Calculated properties

the reaction Co(CO)3(NO)(g) + 2 SiH4(g) → CoSi2(s) + 3 CO(g) + 3/2 H2(g) + NH3(g) + H2O(g) was studied in RPBE//rev-vdW-DF2 (remark: this method missed its lab check, putting depositions too far uphill), where its reaction energy (electronic) equals -1.83 eV, its ΔG at 200 °C with each gas at 1 bar equals -3.72 eV, its ΔG at 300 °C with each gas at 1 bar equals -4.14 eV and its ΔG at 400 °C with each gas at 1 bar equals -4.57 eV.
Within transition-state theory with Eckart tunneling on CCSD(T)//ωB97X-D3(BJ), the GeCl + HCl abstraction channel of the gas-phase H + GeCl2 reaction (remark: this method's rates of abstraction were about tenfold off measurements; overstated, as the saddle lies below the reactants; the pair may be trapped as a complex; its basis overbinds saddles with such heavy atoms, so the barrier is probably too low) is found to have a log10 of the bimolecular rate constant in cm³/(molecule·s) at 100 °C (high-pressure limit) of -9.9, a log10 of the bimolecular rate constant in cm³/(molecule·s) at 200 °C (high-pressure limit) of -10.0, a log10 of the bimolecular rate constant in cm³/(molecule·s) at 300 °C (high-pressure limit) of -10.0 and a log10 of the bimolecular rate constant in cm³/(molecule·s) at 400 °C (high-pressure limit) of -10.1.
Within r2SCAN+rVV10//rev-vdW-DF2, surface-bound AlI3 on aluminum-terminated Al3Ta(110) (remark: the same calculation in rev-vdW-DF2 missed its lab check) is found to have an adsorption energy, with more negative values meaning stronger binding of -2.75 eV and a formation energy referenced to solid Al and gas-phase HI and H2 of -5.58 eV.
Within r²SCAN, a neutral vacant Mo site in MoP (P-6m2, #187) (Δμ_Mo = 0 relative to the pure element) (remark: not checked against measurements) is found to have a formation energy E_f of 2.30 eV.
gaseous AlH(OiPr) (name: hydrido(isopropoxo)aluminium) was studied in binary-encounter-Bethe (BEB) theory on Hartree-Fock orbitals with an ωB97M-V threshold (remark: not checked against measurements), where its σ_ion (total, electron impact, 50 eV) equals 12.2 Å², its σ_ion (total, electron impact, 70 eV) equals 12.8 Å², its σ_ion (total, electron impact, 100 eV) equals 12.4 Å², its σ_ion (total, electron impact, 200 eV) equals 9.79 Å², its σ_ion (total, electron impact, 500 eV) equals 5.71 Å² and its σ_ion (total, electron impact, 1000 eV) equals 3.46 Å².
Within RPBE on rescaled rev-vdW-DF2 geometries, the Rh(110) slab with a single Al-for-Rh substitution at 4.0 Å depth (remark: the same calculation in rev-vdW-DF2 missed its lab check on pure metals; reference state: run without spin, though it may be magnetic) is found to have an E_seg (vs. equivalent site 5.2 Å deep, negative when this site is preferred) of -0.04 eV.
A surface Mg atom (bonded to 5 O; 2.2 Å below the adsorbate-free surface's top heavy atom) beside intact adsorbed SiCl4 on bare MgO(100) surface (adsorption density 0.71 nm⁻²) was studied in r2SCAN ΔSCF on r2SCAN+rVV10 geometries (remark: its lab check passed, but had no case like this; a bond of the surface opens), where its magnesium 2p3/2 core-electron binding energy shift (ΔCEBE) from the same level in the substrate equals 0.49 eV, its Mg 2p3/2 initial-state shift vs. the substrate line equals 0.50 eV and its screening component of the substrate-referenced magnesium 2p3/2 binding-energy shift equals -0.01 eV.
Within r2SCAN+rVV10//rev-vdW-DF2, the reaction cyclo[C(C(CH)(CH2))CH(O)CHC(C)CHCH]* → cyclo[C(C(C)(CH2))CH(O)CHC(C)CHCH]* + H* on Ru(0001) (remark: not checked against measurements) is found to have a surface reaction energy ΔE, each adsorbate in its own cell of -0.35 eV.
The reaction Hf-O + NH3 → Hf-NH2 + H-O of one molecule with one Hf-O bond in amorphous HfSiO4 (at one 2.16 Å bond picked as typical, with the attacked Hf bonded to 7 O, and the leaving O to 3 Hf at angles of 90° and 147° to the bond) was studied in PBE0-D3(BJ) on r2SCAN+rVV10 geometries (remark: barely checked against measurements; a learned potential made the glass; other bonds change too; probably about 0.2 eV too low, to judge by coupled cluster on molecules; the search is unsure in glasses with a metal; the attacked bond doesn't fully break), where its transition state energy ETS (referenced to the free gas and pristine glass) equals 1.18 eV.
Within scalar-relativistic MP2, the H–As pair (neutral atoms, isolated) (lowest electronic state found, relative to the separated-atom limit) (remark: not checked against measurements) is found to have a pair potential V(r) at r = 0.25 Å of 430.8 eV, a pair potential V(r) at r = 0.3 Å of 280.9 eV, a pair potential V(r) at r = 0.35 Å of 192.9 eV, a pair potential V(r) at r = 0.4 Å of 138.3 eV, a pair potential V(r) at r = 0.45 Å of 102.5 eV and a pair potential V(r) at r = 0.5 Å of 77.70 eV.
the gas-phase reaction [YI3]2 → 2 YI3 was studied in ωB97M(2)//PBE0-D3(BJ) (remark: not checked against measurements), where its ΔH_298K of dissociation equals 205.3 kJ/mol.
polar orthorhombic (Pca21) HfO2 with Ba on 3.12% of the cation sites and compensating vacancies on 1.56% of the O sites (stress-free, one quasi-random Hf31BaO63 cell, single domain, axis 1 the long one and 3 along the polarization as counted from fluorite) was studied in HSE06 (remark: not checked against measurements), where its C11 equals 354 GPa, its C22 equals 385 GPa, its C33 equals 388 GPa, its C23 equals 122 GPa, its C13 equals 99 GPa and its C12 equals 130 GPa.